gaseous SiCl(SH), name: chloro(sulfanyl)silicon; ωB97M-V//ωB97X-D3(BJ); proportion of Si 3s character in the vertically ionised molecular orbital: 30 %; proportion of Si 3p character in the vertically ionised molecular orbital: 27 %; proportion of S 3p character in the vertically ionised molecular orbital: 24 %; proportion of Cl 3p character in the vertically ionised molecular orbital: 16 %; r_rms (ionized orbital, vertical ionization): 1.9 Å
amorphous indium gallium oxide with an atomic In:Ga ratio of 1:1, O atom (bonded to 1 In and 2 Ga; 2.81 Å from the defect) at an O vacancy (charge 0; the missing O was bonded to 3 In; nearest metals In at 1.8 Å, In at 2.0 Å, In at 2.0 Å, Ga at 3.2 Å and In at 3.6 Å); HSE06 on r²SCAN geometries (remark: such values missed their lab check; a learned potential made the glass); NQCC C_Q for ¹⁷O: 6.32 MHz
the reaction MoOCl4(g) + 2 H2O(g) → Mo(s) + 3/2 O2(g) + 4 HCl(g); CCSD(T) with measured sublimation enthalpies; reaction enthalpy at 298 K: 6.74 eV
single N atom on a pristine freestanding h-BN monolayer; HSE06-D3(BJ) on r²SCAN+rVV10 geometries (remark: barely checked against measurements); adsorption energy E_ads at the most favourable site (referenced to the free atom, positive means bound): 0.20 eV; energy relative to ½ N2 (at its deepest site): 4.67 eV
diamond cubic Si (space group Fd-3m), Sb_Si-N_i complex, charge +1, spin 1/2, about Cs symmetry, nucleus: Si with 3 Si at 2.34 to 2.36 Å and 1 Sb at 2.66 Å, 5.89 Å from the atom with the most spin; r²SCAN on HSE06 geometries (remark: sensitive to the k-mesh); Voronoi atomic spin population ρ: 0.113 electrons
HF adsorbed on GaN(0001) with NH2 on 3/4 of the top Ga atoms and NH3 on the remaining 1/4, molecular adsorption, coverage 0.95 nm⁻²; r²SCAN+rVV10 (remark: not checked against measurements; the slab has an unscreened polarization field; at best metastable, as a reacted form is lower in r2SCAN+rVV10); E_slab+ads − E_slab − E_ads,free: -0.53 eV
amorphous indium gallium zinc oxide with an atomic ratio of In:Ga:Zn = 3:1:2, O atom (bonded to 1 In and 3 Zn; to 1 In and 4 Zn without the defect; 2.86 Å from the defect) at an O vacancy (charge 0; the missing O was bonded to 2 In, 1 Ga and 1 Zn; nearest metals In at 1.5 Å, In at 1.7 Å, Ga at 2.3 Å, Zn at 2.9 Å and Ga at 3.4 Å); LAK on r²SCAN geometries (remark: such values missed their lab check; a learned potential made the glass; includes a lasting rearrangement of the glass); NQCC C_Q for ¹⁷O: -1.33 MHz
P4mm BaTiO3(001) ferroelectric capacitor with MoO2-terminated SrMoO3(001) top and bottom electrodes in short circuit, thickness 17 cation planes, terminated by BaO, SrMoO3 in the cubic perovskite structure strained to match the ferroelectric, abrupt junctions, single-domain state; LDA on r²SCAN+rVV10 geometries (remark: the same calculation in r2SCAN+rVV10 missed its lab check; carriers spilled into the film in r2SCAN+rVV10, so barriers and fields reflect a pinned band edge, not the interface; includes any change in the interface's bonding); n-type SBH difference between polarization states (away from minus toward the electrode): 0.48 eV
180° domain wall on the (31-40) plane in wurtzite InN, IDB* model, kink interval 3½ cells, step mechanism: kink motion, biaxial strain (in the plane perpendicular to the polarization axis): -2%; r²SCAN+rVV10 (remark: this method missed its lab check; one structure has almost no gap); normal expansion at the domain wall, δ_⊥: 7 pm
monoclinic P21/c Hf0.5Zr0.5O2 with 6.25% cation-site Gd doping and 1.56% of O sites vacant for charge compensation, polar-phase (001) in-plane lattice, ε_∥ = -2%, this phase in its lowest-energy epitaxial orientation, single quasirandom Hf15Zr15Gd2O63 supercell; r²SCAN+rVV10; mean Bader net atomic charge on gadolinium: 2.19 e; mean Bader net atomic charge on hafnium: 2.71 e; mean Bader net atomic charge on zirconium: 2.67 e; mean Bader net atomic charge on oxygen: -1.35 e
bare AlN (10-10) substrate, surface Al atom (bonded to 3 N, and to N of the adsorbate; 0.1 Å below the adsorbate-free surface's top heavy atom) beside reacted SiMe3(NMe2) (split into C4H12NSi (on Al and N) and CH3 (on Al)), θ = 1.08 nm⁻²; r²SCAN on r²SCAN+rVV10 geometries (remark: other products may be lower); Bader effective charge of aluminum in the ground state: 2.39 e; Bader charge on core-ionised Al, counting the hole's positive charge: 2.69 e
the reaction SiBr2Cl* → SiBrCl* + Br* on Si-terminated C49-TiSi2(021) (axes a < c < b); rev-vdW-DF2; length of the breaking Si-Br bond in the transition state: 3.44 Å; imaginary frequency of the transition state (magnitude, rigid slab): 88 1/cm; net Bader charge of the adsorbate at the transition state: -0.85 e; zero-point energy correction to the forward activation energy: -0.02 eV
Pca2₁ ZrO2 with Si on 6.25% of cation sites, the dopants filling neighbouring cation planes one after another along b, Zr30Si2O64 periodic cell, no epitaxial constraint, relaxed lattice; DFT (PBEsol); tr(ε^S)/3 (static, relative): 28.9; ε_a at fixed strain (static, long axis): 22.0; low-frequency dielectric constant along [010], clamped cell: 29.7; ε_cc(0) at fixed strain, c being the polar axis: 35.0
amorphous In-Ga-Zn oxide (In:Ga:Zn = 1:1:2), Zn atom (bonded to 4 O at 1.92 to 2.07 Å), defect-free, quenched sample 5; LAK on r²SCAN geometries (remark: such values missed their lab check; a learned potential made the glass); C_Q (e²qQ/h) of ⁶⁷Zn: -20.7 MHz
SiH3 adlayer on the Si-terminated Mo3Si(110) surface, surface cell area 1.35 nm²; rev-vdW-DF2; Φ(θ = 0.7 nm⁻²): 4.53 eV; mean Bader partial charge summed over each adsorbate, at 0.7 adsorbates per square nanometer: -0.31 e; Φ(θ = 3.0 nm⁻²): 4.28 eV; mean Bader partial charge summed over each adsorbate, at 3.0 adsorbates per square nanometer: -0.31 e; Φ(θ = 3.7 nm⁻²): 4.06 eV; mean Bader partial charge summed over each adsorbate, at 3.7 adsorbates per square nanometer: -0.31 e
GaEt3 adsorbed on bare Ir(111), coverage 0.98 per nm², reacted: split into GaC2H5 (on Ir) and 2 × C2H5 (on Ir), 2 Ga-C bonds opened; rev-vdW-DF2 (remark: the same calculation in r2SCAN+rVV10 missed its lab check); reactive adsorption energy relative to the gas-phase molecule (negative = exothermic): -3.39 eV